Simulation summary

rVV10 predicts that VPb2I6 in C2/m (at the lattice parameters of VSn2I6) has a highest spin moment of any atom of 2.757 μB.
Stillinger-Weber (force field) predicts that CdZn3Se3Te in Pmm2 (remark: without LO-TO splitting) has a top zone-centre optical mode of 319 cm⁻¹.
PET-MAD-S 1.6 (machine-learned potential) gives CaMg5Sb4 in P-3m1 a Voigt–Reuss–Hill shear modulus of 20.68 GPa, a polycrystalline Young's modulus (Hill) of 53.34 GPa, an elastic modulus C11 of 75.14 GPa, an elastic modulus C12 of 36.79 GPa, an elastic modulus C13 of 21.11 GPa and an elastic modulus C33 of 73.56 GPa.
PBEsol+DMFT gives CaFe2Al3 in P4/mmm (under +1.12% shear between [110] and [001]) a largest persistent d-electron local moment in the paramagnet of 1.161 μB, a largest instantaneous d-shell moment m_inst of 1.984 μB and a mass enhancement m*/m of 2.518.
SCAN gives LaInS2 in R-3m an electron effective mass of 0.29 m0.
GLLB-SC gives BaSb2Al2O7 in R32 (+2.4% uniaxial strain along [11-20]) a theoretical E_gap of 5.48 eV.
HSE06 gives Ti4Si3Pt in Cmmm a density of states N(E) averaged over approximately EF ± 0.2 eV of 0.406 states/eV per atom.
rev-vdW-DF2 gives Sr3InO in Pm-3m (-2% biaxial strain in the (001) plane) a density of states N(E) averaged over approximately EF ± 0.2 eV of 0.908 states/eV per atom and a mean in-plane stress (negative in compression) of -1.172 GPa.
HSE06 gives In2GaPBi2 in P3m1 (remark: doubtful: it includes the strain energy of another functional's geometry) a formation energy of -0.08 eV/atom.
PET-OMat-S (machine-learned potential) gives Hg2Mg2STe2Se in Amm2 a Voigt–Reuss–Hill shear modulus of 13.66 GPa, a polycrystalline Young's modulus (Hill) of 36.70 GPa, a Poisson's ratio (Voigt–Reuss–Hill average) of 0.344, an aggregate compressional wave velocity VP of 3.240 km/s, a transverse elastic wave velocity in the polycrystal of 1.581 km/s and an elastic Debye temperature θD of 168.3 K.
HSE06 predicts that ordered NbSe0.75S0.25 in P-6m2 (under 15 GPa pressure) has a volume per atom of 15.7 Å³ per atom.
PBEsol gives ordered KGaSTe0.5Se0.5 in Pm a Voigt–Reuss–Hill shear modulus of 5.10 GPa, a polycrystalline Young's modulus (Hill) of 12.50 GPa, a Poisson's ratio (Voigt–Reuss–Hill average) of 0.226, an aggregate compressional wave velocity VP of 2.108 km/s and a transverse elastic wave velocity in the polycrystal of 1.255 km/s.
vdW-DF-cx gives ordered Cd0.2Zn0.8Te in I-4m2 a theoretical minimum direct energy gap of 1.068 eV.
HSE06 gives antiperovskite Ti3InN a density of states N(E) averaged over approximately EF ± 0.4 eV of 0.800 states/eV per atom.
OFR2 predicts that A15 Nb3Rh has a density of states N(E) averaged over approximately EF ± 0.2 eV of 0.730 states/eV per atom.
PET-OMat-S (machine-learned potential) gives YTiB4 in P6/mmm a formation energy of -0.79 eV/atom.
PET-MAD-S 1.6 (machine-learned potential) gives Pb4CdSnTe6 in P-3m1 a volume per atom of 33.5 Å³ per atom.
r2SCAN gives LaTi2Rh2 in Fmmm a density of states N(E) averaged over approximately EF ± 0.4 eV of 0.882 states/eV per atom.
PBEsol predicts that CuNiSn4 in R-3m has a lowest optical phonon frequency at Γ (imaginary shown as negative) of 67.73 cm⁻¹.
BLYP predicts that ScY3Ga2N6 in P3m1 has a theoretical minimum direct energy gap of 1.197 eV.
r2SCAN+D3(BJ) gives Zr3MoRu2Si3 in Amm2 a density of states N(E) averaged over approximately EF ± 0.2 eV of 0.315 states/eV per atom.
HSE06 gives La2Ag3Zn in Cm a theoretical E_gap of 0.00 eV.
SG4 gives ordered Ba0.5Sr0.5InN in Imma a density of states N(E) averaged over approximately EF ± 0.4 eV of 0.217 states/eV per atom and a formation energy referenced to the P4/nmm phases of SrInN and BaInN of 14.26 meV per atom.
SOGGA gives CoMnO3 in R3 (at the lattice parameters of CoNbO3) a highest spin moment of any atom of 2.959 μB.